{"compound": "the reaction MoO2I2* + B* → MoO2I* + BI* on Mo(110)", "method": "rev-vdW-DF2", "remark": "this method missed its lab check", "energy barrier measured from the isolated adsorbed reactants [eV]": 1.06}
{"compound": "the reaction Me-amd* + HI* → HMe-amd* + I* on Ru(0001)", "system": "HMe-amd: N,N'-dimethylacetamidine, Me-amd: N,N'-dimethylacetamidinate", "method": "r²SCAN+rVV10//rev-vdW-DF2", "remark": "the same calculation in rev-vdW-DF2 missed its lab check", "energy barrier measured from the isolated adsorbed reactants [eV]": 0.16}
{"compound": "reaction Ir(C2H4)2(acac)* + H* → Ir(C2H4)2* + Hacac* on Ir(111)", "system": "Hacac: acetylacetone (enol), acac: acetylacetonate", "method": "rev-vdW-DF2", "remark": "this method missed its lab check; only an estimate, as no saddle converged", "energy barrier measured from the isolated adsorbed reactants [eV]": 0.37}
{"compound": "reaction BH₃* + Cl* → BH₂* + HCl* on Rh(111) precovered with 6.0 Cl per nm²", "system": "slab area 1.01 × 10⁻¹⁴ cm² per cell", "method": "RPBE//rev-vdW-DF2", "remark": "the barrier may be too high, as the path starts above the reactants' lowest state; the layer rearranges into a higher form than its reference, and a lower one may exist; only an estimate, as no saddle converged", "energy barrier measured from the isolated adsorbed reactants [eV]": 1.21, "activation barrier for the back reaction starting from separately adsorbed products [eV]": 0.95}